First-principles data

At the PBEsol level, tetragonal CdZnC$_{4}$N$_{4}$S$_{4}$ in I-4, No. 82 (-2.4% biaxial strain in the (001) plane) shows a strain normal to the (001) plane of 4.566 %.
According to PBEsol, tetragonal KPb$_{2}$Br$_{5}$ in I4/mcm, No. 140 has a bulk modulus of 19 GPa.
According to PBE, rhombohedral GaAlO$_{3}$ in R3c, No. 161 (-0.8% biaxial strain in the (0001) plane) has an electron effective mass of 0.33 m_e.
At the r²SCAN level, tetragonal LiBiTi$_{2}$O$_{6}$ in P4/mmm, No. 123 shows a formation energy of -2.55 eV/atom.
According to PBEsol, hexagonal Mn$_{2}$CoNiGe$_{2}$ in P-6m2, No. 187 has a lattice constant a of 4.026 Å, a lattice constant c of 5.094 Å, a density of 8.657 g/cm³ and a mean distance to the nearest neighbour of 2.393 Å.
According to r²SCAN, hexagonal HfZr$_{5}$N$_{6}$ in P-6m2, No. 187 has a density of states within about 0.4 eV of the Fermi level of 0.258 states/eV per atom.
According to optB88-vdW, wurtzite GaN in P63mc has a theoretical band gap of 1.68 eV. In experiments on it, the band gap is 3.4 eV (bulk).
At the PBEsol level, HfTaN2 in P-6m2 (at 2 GPa) shows a lowest optical phonon at the zone centre (negative if imaginary) of 119.7 cm⁻¹.